Computed values

With r²SCAN+rVV10, we obtain for cubic LaSb(100) on bcc W(100), lattice match 2 a W_sep of 3.49 J m⁻², a closest atomic contact across the interface of 2.87 Å and a contact potential difference of -0.609 eV. With r²SCAN+rVV10, we obtain for tetragonal TlSe(110) on cubic Si(100) a W_sep of 1.18 J m⁻², a closest atomic contact across the interface of 2.27 Å and an interface dipole Δ of -0.514 eV. Calculations on the β-Ga2O3–β-Ga1.75Al0.25O3 heterointerface, strained to β-In0.25Ga1.75O3 (010) with a dielectric-dependent hybrid + spin-orbit coupling yield a conduction-band edge of β-Ga1.75Al0.25O3 above that of β-Ga2O3 of 0.223 eV, a theoretical band gap of β-Ga2O3 of 4.86 eV and a theoretical band gap of β-Ga1.75Al0.25O3 of 5.05 eV. Calculations on β-Ta2N(0001) on cubic LaRu2(111) with r²SCAN+rVV10 yield a W_sep of 3.61 J m⁻², a closest atomic contact across the interface of 2.54 Å and a contact potential difference of 2.06 eV. With r²SCAN+rVV10, we obtain for a HfSeS/W0.75Mo0.25Se2 heterobilayer a binding energy per unit area of 15.6 meV/Å^2, an interlayer distance of 3.42 Å and an interface dipole Δ of 0.0528 eV. With an optimally tuned hybrid (PBE-based), we obtain for spinel ZnIn2O4 [Fd-3m] a tuned short-range Fock exchange fraction α of 23.2 % and a quadratic spread of the Wannier function used to tune the functional of 1.41 Å². With r²SCAN+rVV10, we obtain for spinel Mg2GeO4(110) on orthorhombic LaScO3(100), lattice match 2 a W_sep of 2.97 J m⁻², a closest atomic contact across the interface of 1.79 Å and an interface dipole Δ of 0.584 eV. With r²SCAN+rVV10, we obtain for R-3m BaTiF6(11-20) on R-3m BaNiF6(11-20) a W_sep of 0.783 J m⁻², a closest atomic contact across the interface of 2.76 Å and an interface dipole Δ of 0.114 eV. With HSE06 + spin-orbit coupling, we obtain for In0.3125Ga0.6875P/AlP on In0.3125Ga0.6875P(001) a conduction-band edge of AlP above that of In0.3125Ga0.6875P of -0.610 eV, a valence-band edge of In0.3125Ga0.6875P above that of AlP of 0.498 eV, a theoretical band gap of In0.3125Ga0.6875P of 2.14 eV and a theoretical band gap of AlP of 2.03 eV. Calculations on Fm-3m Au(110) on Ama2 Sr2SnS4(100), fit 2 with r²SCAN+rVV10 with HSE06 band edges (remark: this method failed a lab check: a barrier's change between two metals on one substrate) yield an E_c − E_F at the interface of 0.974 eV and an E_F − E_v at the interface of 2.61 eV. With r²SCAN+rVV10, we obtain for orthorhombic W2C(101) on tetragonal ZrO2(101) a closest atomic contact across the interface of 1.97 Å and an interface dipole Δ of 0.247 eV. With r²SCAN+rVV10 with HSE06 band edges, we obtain for cubic RbBr(100) grown on monoclinic ZnWO4(010) a valence-band edge of RbBr above that of ZnWO4 of 0.415 eV and a conduction-band edge of RbBr above that of ZnWO4 of 1.43 eV.